crystal, space group, method, shear modulus [GPa], Young's modulus [GPa]
ordered InSb0.5As0.5, #19, r²SCAN+rVV10, 18, 48